Computed values

The reaction SiH2* → SiH* + H* (further dissociation; following SiH4 → SiH3* + H* and then SiH3* → SiH2* + H*; the grafted Si is bonded to three Ru of the surface) on bare Ru(0001) (1.01 nm² cell) was studied in r2SCAN+rVV10 (remark: not checked against measurements; a ligand had already left the adsorbed group, unlike in the equation; the saddle may be that of another motion; the starting fragment isn't quite the equation's), where its E_a equals 0.55 eV and its E_a,rev equals 0.37 eV.

the aqueous cleavage of the Si-N bond of SiCl(OH)2-NHSiH3 (a cluster model of nitride with leftover Cl) by OH⁻ (explicit solvation by 3 further H2O, 1 mol dm⁻³ etchant, by an associative mechanism) was studied in ωB97M-V/C-PCM//B3LYP-D4 (remark: this method missed its lab check; the change with temperature is unreliable; a lower path may exist; ωB97M-V's Si-N barriers are far below those from measured etch rates), where its log10 of the pseudo-first-order Eyring rate constant per bond in s⁻¹ at 80 °C and 1 mol/L etchant equals 1.2.

Ca-doped tetragonal (P42/nmc) ZrO2 with Ca on 6.25% of cation sites and compensating vacancies on 3.12% of O sites (fully relaxed, single Zr30Ca2O62 SQS) was studied in r2SCAN+rVV10 (remark: the cell is held, and may deform if free), where its Z*(Ca), mean equals 2.52 e, its Z*(Zr), mean equals 5.39 e and its Z*(O), mean equals -2.69 e.

Within PBEsol on r2SCAN geometries, a single interstitial Ru atom in a-HfO2 (q = +4, E_F = E_g/2 above the VBM, average of the lowest-energy sites of all cells) (remark: not checked against measurements; a learned potential made the glass; this method may prefer other sites) is found to have a formation energy in the Ru-rich limit (bulk Ru reference) of 4.49 eV and a solution energy relative to a free Ru atom of -3.28 eV.